CH3CH2O on CO-precovered Ir(111) (7.8 CO/nm²), simulation cell of 1.03 nm² in the surface plane / rev-vdW-DF2 / adsorbate net charge from Bader charge analysis -0.33 e / adsorbate-induced work function change -0.31 eV / ω_max of the adsorbate (harmonic) 3044 cm^-1
Zn(C2H5)2 adsorbed on Rh(111) precovered with 15.9 Zn per nm², 1.01 nm² cell / rev-vdW-DF2 / adsorbate net charge from Bader charge analysis -0.14 e / adsorbate-induced work function change -0.15 eV / ω_max of the adsorbate (harmonic) 2981 cm^-1